Simulation summary

| crystal | method | remark | result | expt. |
|---|---|---|---|---|
| cubic AlAs(100) on cubic GaAs(100), lattice match 2 | r²SCAN+rVV10 with dielectric-dependent hybrid r²SCAN band edges | - | Ev(AlAs) - Ev(GaAs) -0.64 eV | the interface of AlAs with GaAs: valence band offset 0.45 eV (GaAs's edge is the higher, average of experiments, uncertainty about 0.2 eV) |
| I-42d CuInS2(101) on I-42d AgGaS2(101) | DFT-HSE06 | not checked against measurements | Ev(CuInS2) - Ev(AgGaS2) 0.61 eV; Ec(CuInS2) - Ec(AgGaS2) -0.48 eV | - |
| P-4m2 CdZnTe2(001) [zincblende (100)] on Pn-3m Cu2O(110) | r²SCAN+rVV10 with HSE06 band edges | - | Ev(CdZnTe2) - Ev(Cu2O) 0.06 eV; Ec(CdZnTe2) - Ec(Cu2O) -0.36 eV | - |
| cubic HfO2(110) on antifluorite Na2Te(110) | r²SCAN+rVV10 with HSE06 band edges | - | Ev(HfO2) - Ev(Na2Te) -1.85 eV; Ec(HfO2) - Ec(Na2Te) 0.86 eV | - |
| Ibam SiSe2(110) on C2/m Sb2AsS2(20-1) | r²SCAN+rVV10 with HSE06 band edges | - | Ev(SiSe2) - Ev(Sb2AsS2) -1.70 eV; Ec(SiSe2) - Ec(Sb2AsS2) 0.35 eV | - |
| cubic AlAs(110) on spinel ZnCr2O4(110) | r²SCAN+rVV10 with HSE06 band edges | - | Ev(AlAs) - Ev(ZnCr2O4) 1.53 eV; Ec(AlAs) - Ec(ZnCr2O4) -0.75 eV | - |
| F-43m ZnS(110) on C2/c Y2MoO6(100) | r²SCAN+rVV10 with HSE06 band edges | - | Ev(ZnS) - Ev(Y2MoO6) 1.01 eV; Ec(ZnS) - Ec(Y2MoO6) 1.08 eV | - |
| P-3m1 SrMg2Bi2(10-11) on P63/mmc BN(0001) | r²SCAN+rVV10 with HSE06 band edges | - | Ev(SrMg2Bi2) - Ev(BN) 3.60 eV; Ec(SrMg2Bi2) - Ec(BN) -1.36 eV | - |
| tetragonal CdSnP2(100) on tetragonal BaCu2O2(001) | r²SCAN+rVV10 with HSE06 band edges | - | Ev(CdSnP2) - Ev(BaCu2O2) 0.34 eV; Ec(CdSnP2) - Ec(BaCu2O2) -1.04 eV | - |
| trigonal ZrS2(0001) on zircon-type TbVO4(100) | r²SCAN+rVV10 with HSE06 band edges | 4f levels left out | Ev(ZrS2) - Ev(TbVO4) 1.67 eV; Ec(ZrS2) - Ec(TbVO4) -1.11 eV | - |
| trigonal Tm2O2S(0001) on tetragonal SnO2(100) | r²SCAN+rVV10 with HSE06 band edges | 4f levels left out | Ev(Tm2O2S) - Ev(SnO2) 1.29 eV; Ec(Tm2O2S) - Ec(SnO2) 2.57 eV | - |
| monoclinic Lu2SiO5(20-1) on β-Zr2N2S(0001) | r²SCAN+rVV10 with HSE06 band edges | - | Ev(Lu2SiO5) - Ev(Zr2N2S) -2.25 eV; Ec(Lu2SiO5) - Ec(Zr2N2S) 2.83 eV | - |
| monoclinic Ga4GeO8(20-1) on hexagonal WSe2(0001) | r²SCAN+rVV10 with HSE06 band edges | - | Ev(Ga4GeO8) - Ev(WSe2) -4.45 eV; Ec(Ga4GeO8) - Ec(WSe2) -1.62 eV | - |
| Fm-3m CsH(100) on P63mc BeO(10-10) | r²SCAN+rVV10 with HSE06 band edges | - | Ev(CsH) - Ev(BeO) 2.07 eV; Ec(CsH) - Ec(BeO) -4.30 eV | - |
| orthorhombic Sb2S3(100) on tetragonal CdZnTe2(100) [zincblende (110)] | r²SCAN+rVV10 with HSE06 band edges | - | Ev(Sb2S3) - Ev(CdZnTe2) -0.68 eV; Ec(Sb2S3) - Ec(CdZnTe2) -0.43 eV | - |
| cation-ordered rock-salt Li3NbO4(100) on tetragonal AuI(001) | r²SCAN+rVV10 with HSE06 band edges | - | Ev(Li3NbO4) - Ev(AuI) -2.22 eV; Ec(Li3NbO4) - Ec(AuI) 1.16 eV | - |
| P63/mmc BaNiO3(10-10) on R-3 NaBiO3(0001) | r²SCAN+rVV10 with HSE06 band edges | - | Ev(BaNiO3) - Ev(NaBiO3) 1.22 eV; Ec(BaNiO3) - Ec(NaBiO3) 1.78 eV | - |
| C2/m Ga4GeO8(001) on P-3m1 SrMg2N2(0001) | r²SCAN+rVV10 with HSE06 band edges | - | Ev(Ga4GeO8) - Ev(SrMg2N2) -3.18 eV; Ec(Ga4GeO8) - Ec(SrMg2N2) -1.88 eV | - |
| Pnma LaFeO3(001) on R-3m Ba3V2O8(01-12) | r²SCAN+rVV10 with HSE06 band edges | - | Ev(LaFeO3) - Ev(Ba3V2O8) 1.48 eV; Ec(LaFeO3) - Ec(Ba3V2O8) -0.20 eV | - |
| tetragonal PbTiO3(100) on hexagonal WS2(0001) | r²SCAN+rVV10 with HSE06 band edges | - | Ev(PbTiO3) - Ev(WS2) -0.46 eV; Ec(PbTiO3) - Ec(WS2) 0.90 eV | - |
| F-43m InP(111)B on F-43m AlAs(111)A, fit 3 | r²SCAN+rVV10 with HSE06 band edges | not checked against measurements | Ev(InP) - Ev(AlAs) 0.13 eV; Ec(InP) - Ec(AlAs) -0.47 eV | - |
| F-43m CdS(110) on P-4m2 AlGaAs2(100) [zincblende (110)] | r²SCAN+rVV10 with dielectric-dependent hybrid r²SCAN band edges | not checked against measurements | Ev(CdS) - Ev(AlGaAs2) -1.54 eV; Ec(CdS) - Ec(AlGaAs2) -0.79 eV | - |
| F-43m GaAs(100) on F-43m BeTe(100), fit 2 | r²SCAN+rVV10 | - | Ev(GaAs) - Ev(BeTe) -0.12 eV | - |
| trigonal Te(10-10) on orthorhombic Bi2O2S(021) | r²SCAN+rVV10 with HSE06 band edges | - | Ev(Te) - Ev(Bi2O2S) 1.10 eV | - |
| cubic BaF2(110) on cubic ZnFe2O4(110) | r²SCAN+rVV10 with HSE06 band edges | - | Ev(BaF2) - Ev(ZnFe2O4) -2.78 eV; Ec(BaF2) - Ec(ZnFe2O4) 3.17 eV | - |
| F-43m CuCl(110) on P-4m2 Ga2AsP(100) [zincblende (110)] | r²SCAN+rVV10 with HSE06 band edges | this method missed its lab check | Ev(CuCl) - Ev(Ga2AsP) -0.49 eV; Ec(CuCl) - Ec(Ga2AsP) 0.12 eV | - |
| R-3m GeSb2Te4(0001) on R-3c IrF3(01-12) | r²SCAN+rVV10 with HSE06 band edges | - | Ev(GeSb2Te4) - Ev(IrF3) 1.09 eV | - |
| Pnma MoO3(100) on P-3m1 SrMg2N2(0001) | r²SCAN+rVV10 with HSE06 band edges | - | Ev(MoO3) - Ev(SrMg2N2) -2.06 eV; Ec(MoO3) - Ec(SrMg2N2) -1.80 eV | - |
| cubic CuBr(110) on tetragonal AlInP2(100) [zincblende (110)], lattice match 3 | r²SCAN+rVV10 with HSE06 band edges | this method missed its lab check | Ev(CuBr) - Ev(AlInP2) -0.51 eV; Ec(CuBr) - Ec(AlInP2) -0.51 eV | - |
| cubic CdSe(100) on tetragonal InGaSb2(001) [zincblende (100)], lattice match 4 | r²SCAN+rVV10 | not checked against measurements | Ev(CdSe) - Ev(InGaSb2) -1.10 eV; Ec(CdSe) - Ec(InGaSb2) -0.04 eV | - |
| Fm-3m Na2S(111) on P-3m1 Ag2BaS2(0001) | r²SCAN+rVV10 with HSE06 band edges | - | Ev(Na2S) - Ev(Ag2BaS2) -0.84 eV; Ec(Na2S) - Ec(Ag2BaS2) 0.76 eV | - |
| orthorhombic Ag2O3(010) on cubic InP(110) | r²SCAN+rVV10 with HSE06 band edges | - | Ev(Ag2O3) - Ev(InP) -1.16 eV; Ec(Ag2O3) - Ec(InP) -0.84 eV | - |